{"compound": "ordered W₀.₅Mo₀.₅S₂", "space_group": "Pmmn, No. 59", "system": "two-dimensional (2D) nanosheet, 2 layers", "method": "DFT (PBE)", "electron affinity (EA) [eV]": 4.10}
{"compound": "hafnium tantalum carbide HfTa₂C₃", "system": "(001) slab, about 10 Å thick ({110} on the underlying cubic axes), with W for the outermost Ta", "method": "r2SCAN meta-GGA", "N(E) within ~0.2 eV of E_F [states/eV per atom]": 0.306}
{"compound": "cubic BAs", "space_group": "F-43m", "system": "(110) surface, 6.8 Å film", "method": "PBE0@PBE", "VBM depth below vacuum [eV]": 5.98}
{"compound": "Nb2MoCN2", "space_group": "P-6m2", "method": "rev-vdW-DF2", "remark": "doubtful: it includes the strain energy of another functional's geometry", "formation energy [eV atom⁻¹]": -0.76}
{"compound": "GeSiO4", "space_group": "P21", "system": "(100) surface, 8.8 Å film", "method": "DFT (PBE)", "surface energy γ [J/m^2]": 1.21}
{"compound": "SiO₂", "space_group": "C222₁, No. 20", "method": "HSE06@PBE", "theoretical E_g [eV]": 7.54, "observed": "SiO2 (phase not stated): band gap = 9.0 eV (indirect)"}
{"compound": "hexagonal diamond Sn", "system": "(0001) slab, 11.4 Å film, hydrogen-capped", "method": "r2SCAN meta-GGA", "electron affinity (EA) [eV]": 4.46}
{"compound": "ordered In₀.₅Ga₁.₅O₃", "space_group": "R3, No. 146", "system": "Ge substituting for Ga (site 3 of 3), 1 in 12", "method": "DFT (PBEsol)", "substitutional energy [eV]": 1.87}